HSE06 predicts that CaAl2Te4 in I422 (+2% biaxial strain in the (110) plane) has a m$_{e}$* of 0.29 mₑ.

rev-vdW-DF2 gives Sn$_{2}$HfSSe$_{5}$ in P3m1 a m$_{e}$* of 0.39 mₑ.

rVV10 predicts that C$_{14}$H$_{8}$O$_{2}$ in P2$_{1}$/c has a m$_{e}$* of 2.79 mₑ.

LDA gives C$_{28}$H$_{14}$O$_{6}$ in P2$_{1}$/c (under an applied pressure of 8 GPa) a m$_{e}$* of 1.51 mₑ.

SOGGA predicts that FrMnSb in P4/nmm (remark: doubtful) has a m$_{e}$* of 1.05 mₑ.

MGGAC predicts that lithium niobate-type magnesium metatitanate (uniaxial [1-100] strain of +1.5%) (remark: doubtful) has a m$_{e}$* of 1.89 mₑ.

r2SCAN predicts that K$_{3}$Mg$_{2}$F$_{7}$ in I4/mmm (biaxially strained by -3% in the (001) plane, cell otherwise fixed) has a m$_{e}$* of 0.62 mₑ.

r2SCAN gives dimagnesium carbide in Fm-3m (biaxially strained by -2.25% in the (001) plane, cell otherwise fixed) a m$_{e}$* of 0.27 mₑ.